Simulation summary

K3CuTe2 (R-3c, no. 167) by r²SCAN+rVV10 → Te 5p PDOS per atom integrated over occupied states 5.2, normalized first moment of the occupied Te 5p projected density of states about the VBM -1.10 eV
La2Rh3IrGe4 (P-4m2) by r2SCAN → Ir 5d PDOS per atom integrated over occupied states 8.0, band center ε_5d − EF of occupied Ir states -3.06 eV, Ge 4s PDOS per atom integrated over occupied states 1.4, band center ε_4s − EF of occupied Ge states -9.17 eV, Ge 4p PDOS per atom integrated over occupied states 2.7, band center ε_4p − EF of occupied Ge states -3.54 eV
cubic double perovskite Ba2YTaO6 by r2SCAN → Ba 5p PDOS per atom integrated over occupied states 5.9, normalized first moment of the occupied Ba 5p projected density of states about the VBM -10.81 eV, Y 4d PDOS per atom integrated over occupied states 1.3, normalized first moment of the occupied Y 4d projected density of states about the VBM -2.40 eV, Ta 5d PDOS per atom integrated over occupied states 2.4, normalized first moment of the occupied Ta 5d projected density of states about the VBM -3.18 eV
HoIrGe (Pnma, no. 62) by r2SCAN → Ho 5d PDOS per atom integrated over occupied states 2.2, band center ε_5d − EF of occupied Ho states -2.83 eV, Ir 5d PDOS per atom integrated over occupied states 8.0, band center ε_5d − EF of occupied Ir states -2.94 eV, Ge 4s PDOS per atom integrated over occupied states 1.3, band center ε_4s − EF of occupied Ge states -9.51 eV
Pr2Ti3O8Cl2 (Pbcn, no. 60) by r2SCAN → Cl 3p PDOS per atom integrated over occupied states 5.4, normalized first moment of the occupied Cl 3p projected density of states about the VBM -1.50 eV
Ba2MnSe2F2 (P-4m2, no. 115) by r2SCAN → Ba 5p PDOS per atom integrated over occupied states 6.0, normalized first moment of the occupied Ba 5p projected density of states about the VBM -12.02 eV, Mn 3d PDOS per atom integrated over occupied states 5.4, normalized first moment of the occupied Mn 3d projected density of states about the VBM -2.29 eV, Se 4p PDOS per atom integrated over occupied states 5.2, normalized first moment of the occupied Se 4p projected density of states about the VBM -1.47 eV
C12H10Br2CdN4S2 (C2/c) by r²SCAN+rVV10 → H 1s PDOS per atom integrated over occupied states 0.6, normalized first moment of the occupied H 1s projected density of states about the VBM -6.99 eV, S 3p PDOS per atom integrated over occupied states 4.4, normalized first moment of the occupied S 3p projected density of states about the VBM -2.15 eV, Br 4p PDOS per atom integrated over occupied states 5.7, normalized first moment of the occupied Br 4p projected density of states about the VBM -1.63 eV
K2TlGaI4 (P2/m) by r²SCAN+rVV10 → K 3p PDOS per atom integrated over occupied states 6.0, normalized first moment of the occupied K 3p projected density of states about the VBM -13.01 eV, Tl 6s PDOS per atom integrated over occupied states 2.0, normalized first moment of the occupied Tl 6s projected density of states about the VBM -3.76 eV, Tl 6p PDOS per atom integrated over occupied states 1.0, Ga 4s PDOS per atom integrated over occupied states 2.0